DFT results

[DFT-LDA] BaCaHf2O6 (space group P4mm, tetragonal), P4mm order with 67% unlike pairs: mass density = 7.629 g/cm3, mean distance to the closest neighbouring atom = 2.132 Å, a-axis length = 5.760 Å, length of lattice vector c = 4.135 Å